DFT results

| Crystal | Case | Method | Result |
|---|---|---|---|
| aqueous [YF6]³⁻ | octahedral, singlet | ωB97M-V/SMD//B3LYP-D4 with no outer waters | intrinsic atomic orbital partial charge on yttrium 1.36 e; mean IAO charge of the coordinated fluorine atoms -0.73 e |
| aqueous [Y(NH$_2$OH)(H$_2$O)$_7$]³⁺ ion | square antiprismatic, singlet, ligand bound by 1 O on N, protonated at amine N; ligand, in any protonation state: hydroxylamine | ωB97M-V/SMD//B3LYP-D4 with no outer waters | intrinsic atomic orbital partial charge on yttrium 1.47 e; NH$_2$OH ligand group charge from intrinsic atomic orbital analysis 0.28 e; average intrinsic atomic orbital (IAO) charge per coordinated water molecule 0.18 e; partial charge on the most positive H atom from intrinsic atomic orbital analysis 0.435 e |
| [Y(OH)(H$_2$O)$_7$]²⁺(aq) | triangular dodecahedral, 2S+1 = 1 | ωB97M-V/SMD//B3LYP-D4 with no outer waters | intrinsic atomic orbital partial charge on yttrium 1.43 e; average intrinsic atomic orbital (IAO) charge per coordinated water molecule 0.17 e; hydroxide ligand IAO charge -0.58 e; partial charge on the most positive H atom from intrinsic atomic orbital analysis 0.433 e |